At the DFT (r2SCAN) level, LiH3N3C3Se3Cl (R3m) shows an atomic volume of 18.2 A^3/atom.